Calculations on diffusion of the interstitial C along the coincidence interface of RuAl(110) with Ti(0001) (matched at 10:18 surface cells, rotated by 5.3°, Ti strained by -2.2% and -4.2%) with RPBE (remark: the same calculation in r2SCAN missed its lab check; an idealized interface; the defect probably lies lower away from the interface) yield a migration activation energy Ea,m parallel to [001] of 1.30 eV, a migration activation energy Ea,m parallel to [1-10] of 1.30 eV, a minimum migration barrier over directions, relative to the bulk value of -0.25 eV and a migration barrier in the easiest direction minus the bulk's, plus the segregation energy of -1.76 eV. Calculations on a Ga dangling bond (backed by three N) with Ge in place of the Ga near the interface of SiO2 on the polar faces of Al0.25Ga0.75N (0.6 Å into the Al0.25Ga0.75N from interface 1, the metal face, (0001), of Al0.25Ga0.75N against SiO2) with TASK (remark: one site in one model; one charge is only metastable; the defect moves or rebonds away from this site; the carrier is trapped on other atoms nearby; the same calculation in HSE06 missed its lab check) yield a Fermi level position above the Al0.25Ga0.75N VBM where the stable charge state changes between -1 and -2 of 4.04 eV. Calculations on cubic ZnS (F-43m) with Ga on 1.56% of the Zn sites (4.0×10²⁰ cm⁻³) (periodic array of neutral dopants, at the undoped r2SCAN lattice, site symmetry -43m) with r2SCAN (remark: not checked against measurements) yield a mean Ga nearest-neighbour bond length of 2.454 Å, a displacement of the Ga atom from its ideal lattice site of 0.00 Å, a total magnetic moment per dopant of 0.93 μB and a mean radius R1 of the replaced atom's first coordination shell in the dopant-free host of 2.334 Å. Calculations on F at a vacancy trap site in Co (P63/mmc, #194) (ferromagnetic, F next to 9 Co) with RPBE yield a minimum F-Co distance of 2.16 Å and a d(F–V_Co) with the vacancy at the nearest ideal Co site of 0.53 Å.